First-principles data

Within PBEsol, a C atom occupying a B lattice site in B2 Ga1 Rh5 Sc2 (P4/mbm) (1/8 substitution) is found to have a substitution energy of 1.95 eV.
Within HSE06, neutral antisite Al on the Cu sublattice in Al1 Cu3 (P6₃/mmc) (24-site supercell, μ_Al at the Al-rich limit) (remark: doubtful: it includes the strain energy of another functional's geometry) is found to have a defect formation energy of -0.31 eV.
Cs1 Cu1 F3 (I4/mcm) was studied in HSE06 (remark: doubtful: it includes the strain energy of another functional's geometry), where its energy of formation equals -2.08 eV/atom.
Within r2SCAN, Ca1 Ge2 Ni1 Pt1 (F222) is found to have a calculated band gap of 0.00 eV.
Neutral antisite Bi on the U sublattice in Bi1 Te1 U1 (P4/nmm) (24-site supercell) was studied in r2SCAN, where its density of states within about 0.4 eV of the Fermi level equals 0.832 states/eV per atom, its spin polarisation near the Fermi level equals 74.76 %, its net spin moment of the cell equals 19.34 μB and its largest spin moment on one atom equals 2.669 μB.
Within r²SCAN+SOC, a 2D sheet of hafnium triselenide is found to have an ionization energy of 5.47 eV.
Within r2SCAN, a neutral As vacancy (site 1 of 3) in In4Al2P3As3 (R3) (24-atom cell, from the pure elements) (remark: doubtful) is found to have a defect formation energy of 2.30 eV.
Ge1 Rh1 Zr4 (100) (I422) (13.1 Å thick film) was studied in SevenNet-0 (machine-learned potential), where its surface energy equals 1.94 J/m2.